DFT-r2SCAN predicts that MoCrSi4 (C2/m) has a ħω_p (intraband, unscreened) of 1.68 eV, a smallest principal value of unscreened ħω_p of 1.53 eV, an interband transition threshold of 0.36 eV, a solar absorptance of an opaque sample of 55 %, a luminous transmittance of a 10 nm thick film of 26 % and a hyperbolic spectral bandwidth Δ(ħω) of 0.00 eV.

DFT-r2SCAN predicts that TaMo7 (Cmmm, no. 65) has a ħω_p (intraband, unscreened) of 7.76 eV, a lowest plasmon frequency of 11.08 eV, a solar absorptance of an opaque sample of 34 %, a luminous transmittance of a 10 nm thick film of 14 %, a hyperbolic spectral bandwidth Δ(ħω) of 0.00 eV and an avg. Im ε_inter for λ from 800 to 2500 nm of 28.